{"compound": "rhombohedral Au₄SnP₁₀ (gold tin phosphide)", "space_group": "R3m", "method": "r²SCAN", "Au-projected mean phonon frequency [cm^-1]": 72, "Sn-projected mean phonon frequency [cm^-1]": 111, "P-projected mean phonon frequency [cm^-1]": 323}
{"compound": "L12 ZrIr3", "space_group": "Pm-3m", "method": "r²SCAN", "Zr-projected mean phonon frequency [cm^-1]": 196, "Ir-projected mean phonon frequency [cm^-1]": 135}